RPBE ΔSCF on r2SCAN+rVV10 geometries gives a C atom (bonded to O and Co, and to Ir of the surface; one of 2 alike) of intact adsorbed dicobalt hexacarbonyl tert-butylacetylene on Ir(111)-(2×2) with 0.25 ML of O in fcc sites (adsorbate coverage of 0.98 per nm²) (remark: its lab check passed, but had no case like this; at best metastable, as a reacted form is lower) a C 1s BE (vs. E<sub>F</sub>, one-point calibration to experiment) of 285.61 eV.